Computed values

diffusion of subsurface P toward the Si-terminated PtSi(011) surface, axes b < a < c, 1.3 P atoms/nm², from its most stable site up to 2.37 Å deep to that on the surface / rev-vdW-DF2 + harmonic transition-state theory (remark: not checked against measurements; metastable, as a structure with a displaced host atom lies over 1 eV lower; the saddle leads to a state with a displaced host atom) / log₁₀(k/s⁻¹) at 200 °C 10.7 / log₁₀(k/s⁻¹) at 300 °C 11.1 / log₁₀(k/s⁻¹) at 400 °C 11.3
inward nitrogen diffusion at Al$_3$Ti(110) (Al-terminated), the most weakly bound atom of an adsorbed layer of 5.7 N atoms/nm² (4 per cell), with the others left on the surface, from its most stable site up to 2.15 Å deep to that 2.15 to 5 Å deep / RPBE + harmonic transition-state theory on rescaled rev-vdW-DF2 geometries and vibrations (remark: not checked against measurements; a lower route may have been missed) / log₁₀(k/s⁻¹) at 200 °C 1.4 / log₁₀(k/s⁻¹) at 300 °C 3.4 / log₁₀(k/s⁻¹) at 400 °C 4.8
inward diffusion of Cl at the Si-terminated (021) facet of C49-TiSi$_2$, axes a < c < b, 1.2 Cl atoms/nm², from its most stable site on the surface to that up to 2.37 Å deep / BEEF-vdW + harmonic transition-state theory on rescaled rev-vdW-DF2 geometries and vibrations (remark: not checked against measurements; the real surface would probably be partly covered by its own adatoms; the saddle leads to a state with a displaced host atom) / log₁₀(k/s⁻¹) at 200 °C -61.3 / log₁₀(k/s⁻¹) at 300 °C -48.5 / log₁₀(k/s⁻¹) at 400 °C -39.5
inward diffusion of F at the Ru(10-10) surface, 1.4 F atoms/nm², from its most stable site up to 2.15 Å deep to that 2.15 to 4.3 Å deep / BEEF-vdW + harmonic transition-state theory on rescaled rev-vdW-DF2 geometries and vibrations (remark: not checked against measurements; a host atom moved far off its site) / log₁₀(k/s⁻¹) at 200 °C -13.1 / log₁₀(k/s⁻¹) at 300 °C -8.7 / log₁₀(k/s⁻¹) at 400 °C -5.6
outward hopping of atomic N at the Mo(100) facet, 1.3 N atoms/nm², from its most stable site up to 2.15 Å deep to that on the surface / BEEF-vdW + harmonic transition-state theory on rescaled rev-vdW-DF2 geometries and vibrations (remark: the same calculation in rev-vdW-DF2 missed its lab check; run without spin, though it may be magnetic) / log₁₀(k/s⁻¹) at 200 °C -5.8 / log₁₀(k/s⁻¹) at 300 °C -2.5 / log₁₀(k/s⁻¹) at 400 °C -0.2
outward N diffusion at Al-terminated θ-CuAl$_2$(001), the most weakly bound atom of an adsorbed layer of 5.5 N atoms/nm² (4 per cell), with the others left on the surface, from its most stable site 2.15 to 5 Å deep to that up to 2.15 Å deep / BEEF-vdW + harmonic transition-state theory on rescaled rev-vdW-DF2 geometries and vibrations (remark: not checked against measurements) / log₁₀(k/s⁻¹) at 200 °C 1.9 / log₁₀(k/s⁻¹) at 300 °C 3.9 / log₁₀(k/s⁻¹) at 400 °C 5.3
N diffusion into the Si/Ti-terminated TiSi(210) surface, axes b < c < a, 1.0 N atoms/nm², from its most stable site on the surface to that up to 2.15 Å deep / RPBE + harmonic transition-state theory on rescaled rev-vdW-DF2 geometries and vibrations (remark: not checked against measurements; a lower route may have been missed) / log₁₀(k/s⁻¹) at 200 °C -1.5 / log₁₀(k/s⁻¹) at 300 °C 1.0 / log₁₀(k/s⁻¹) at 400 °C 2.8
vitreous GeSe, reaction Ge-Ge + H2 → Ge-H + H-Ge of one molecule with one Ge-Ge bond, at one 2.55 Å bond picked as typical, with the attacked Ge bonded to 2 Se and 2 Ge, and the leaving Ge to 3 Se and 1 Ge at angles of 105°, 115° and 132° to the bond / transition-state theory on r2SCAN+rVV10 (remark: not checked against measurements; a learned potential made the glass; other bonds change too; may be several orders of magnitude too high; a higher saddle may lie on the way; no tunnelling or back reaction) / log₁₀ of the elementary-step rate constant in s⁻¹ once the molecule has reached the bond, at 25 °C -5.3
amorphous SiBCN with 8 at.% H (Si$_{28}$B$_{24}$N$_{54}$C$_8$H$_{10}$ model), reaction B-C + CH3OH → B-OCH3 + H-C of one molecule with one B-C bond, at one 1.6 Å bond picked as typical, with the attacked B bonded to 2 N and 1 C, and the leaving C to 4 B at angles of 108°, 118° and 119° to the bond / transition-state theory on r2SCAN+rVV10 (remark: not checked against measurements; the glass is a bond-switching model; this glass's gap and easiest reactions may be those of defects; no tunnelling or back reaction) / log₁₀ of the elementary-step rate constant in s⁻¹ once the molecule has reached the bond, at 400 °C -5.8 / log₁₀ k$_{eff}$ (effective rate per bond in s⁻¹, equilibrium with 1 bar gas, 400 °C) -7.2 / log₁₀ of the elementary-step rate constant in s⁻¹ once the molecule has reached the bond, at 900 °C 0.9 / log₁₀ k$_{eff}$ (effective rate per bond in s⁻¹, equilibrium with 1 bar gas, 900 °C) -2.8
inward diffusion of O at the Si-terminated NbSi2(10-12) surface, 1.0 O atoms/nm², from its most stable site on the surface to that up to 2.15 Å deep / rev-vdW-DF2 + harmonic transition-state theory (remark: not checked against measurements; the saddle leads to a state with a displaced host atom) / log₁₀(k/s⁻¹) at 200 °C -11.1 / log₁₀(k/s⁻¹) at 300 °C -7.0 / log₁₀(k/s⁻¹) at 400 °C -4.0
inward diffusion of Si at the Nb(110) surface, 1.6 Si atoms/nm², from its most stable site on the surface to that 2.15 to 4.3 Å deep / BEEF-vdW + harmonic transition-state theory on rescaled rev-vdW-DF2 geometries and vibrations (remark: not checked against measurements; a lower route may have been missed; the saddle leads to a state with a displaced host atom) / log₁₀(k/s⁻¹) at 200 °C -24.3 / log₁₀(k/s⁻¹) at 300 °C -17.9 / log₁₀(k/s⁻¹) at 400 °C -13.4
vitreous Na$_2$Si$_2$O$_5$, reaction Si-O + HF → Si-F + H-O of one molecule with one Si-O bond, at one 1.61 Å bond picked as typical, with the attacked Si bonded to 4 O, and the leaving O to 2 Si at an angle of 162° to the bond / transition-state theory on r2SCAN+rVV10 (remark: not checked against measurements; a learned potential made the glass; other bonds change too; may be several orders of magnitude too high; the search is unsure in glasses with a metal; includes the molecule's move from another atom, where it may react more easily; leaves out any barrier to the bond's final parting; a higher saddle may lie on the way; no tunnelling or back reaction) / log₁₀ of the elementary-step rate constant in s⁻¹ once the molecule has reached the bond, at 25 °C -3.4
methylated silica glass (SiCOH) with three Si atoms per methyl group (simulation cell Si$_{30}$C$_{10}$O$_{55}$H$_{30}$), reaction Si-CH3 + H2S → Si-SH + CH4 of one molecule with one Si-CH3 bond, at one 1.84 Å bond picked for a low product, with the attacked Si bonded to 3 O and 1 C, and the leaving C to 3 H and 1 Si at angles of 110°, 111° and 112° to the bond / transition-state theory on r2SCAN+rVV10 (remark: not checked against measurements; the glass is a bond-switching model; may be several orders of magnitude too high; no tunnelling or back reaction) / log₁₀ of the elementary-step rate constant in s⁻¹ once the molecule has reached the bond, at 25 °C -32.7 / log₁₀ k$_{eff}$ (effective rate per bond in s⁻¹, equilibrium with 1 bar gas, 25 °C) -32.9
inward diffusion of O at the Si-terminated ZrSi2(021) surface, axes c < a < b, the most weakly bound atom of an adsorbed layer of 4.9 O atoms/nm² (3 per cell), with the others left on the surface, from its most stable site on the surface to that up to 2.58 Å deep / rev-vdW-DF2 + harmonic transition-state theory (remark: not checked against measurements) / log₁₀(k/s⁻¹) at 200 °C -5.1 / log₁₀(k/s⁻¹) at 300 °C -2.0 / log₁₀(k/s⁻¹) at 400 °C 0.3
diffusion of subsurface O toward the Si-terminated tetragonal MoSi$_2$(112) surface, the most weakly bound atom of an adsorbed layer of 9.7 O atoms/nm² (8 per cell), with the others left on the surface, from its most stable site up to 2.15 Å deep to that on the surface / BEEF-vdW + harmonic transition-state theory on rescaled rev-vdW-DF2 geometries and vibrations (remark: not checked against measurements; the layer reconstructs the surface, and other reconstructions may be lower; a whole plane shifted sideways, so it may depend on the slab's size; metastable, as a structure with a displaced host atom lies over 1 eV lower) / log₁₀(k/s⁻¹) at 200 °C 9.5 / log₁₀(k/s⁻¹) at 300 °C 10.1 / log₁₀(k/s⁻¹) at 400 °C 10.5
B diffusion toward the bulk at the (100) face of Ni in its ferromagnetic state, 1.8 B atoms/nm², from its most stable site on the surface to that up to 2.15 Å deep / RPBE + harmonic transition-state theory on rescaled rev-vdW-DF2 geometries and vibrations (remark: not checked against measurements) / log₁₀(k/s⁻¹) at 200 °C 4.1 / log₁₀(k/s⁻¹) at 300 °C 5.7 / log₁₀(k/s⁻¹) at 400 °C 6.8